Task: estimate the one-shot HSE06 on r²SCAN+rVV10 orbitals and geometries result for an antipolar Pbca HfO₂ (201) slab in vacuum (8 cation layers) (indexed on a 10.0 × 5.2 × 5.0 Å cell, with 6 H2O taken up on each face per 74 Å² cell) (remark: not checked against measurements; some molecules are loosely bound and turn easily; sensitive to the arrangement of H).
Answer: change in ionization potential relative to the bare film (from the bulk VBM, averaged over both surfaces) 0.27 eV

Q: What does r²SCAN+rVV10 give for a free-standing (101) slab of polar orthorhombic (Pca21) Hf₀.₅Zr₀.₅O₂ with 4 cation layers (polar axis c, Hf and Zr in alternate planes, with 3 H2O taken up on each face and 1 × (H⁺ taken off on the positive face and H⁺ added on the negative face) per 37 Å² cell) (remark: not checked against measurements; the bare film is only metastable; sensitive to the arrangement of H)?
A: The change in ionization potential relative to the bare film (from the bulk VBM, averaged over both surfaces) is -0.15 eV.

Task: estimate the r²SCAN+rVV10 result for a free-standing (011) slab of polar orthorhombic (Pca21) ZrO₂ with 8 cation layers (polar axis c, with 4 H2O taken up on each face and 1 × (H⁺ taken off on the positive face and H⁺ added on the negative face) per 38 Å² cell) (remark: not checked against measurements; the bare film is only metastable; some molecules are loosely bound and turn easily; sensitive to the arrangement of H).
Answer: change in ionization potential relative to the bare film (from the bulk VBM, averaged over both surfaces) 0.19 eV